crystal  symmetry  functional  calculated onset above band gap [eV]  onset of direct absorption at 10 per μm [eV]  direct absorption at 589 nm [per μm]  efficiency of an ideal solar cell 0.5 μm thick by direct absorption [%]
LiCmPo$_2$  R$\bar{3}$m, rhombohedral  r2SCAN+rVV10 shifted to the HSE06 gap  0.37  2.26  6.2  21.2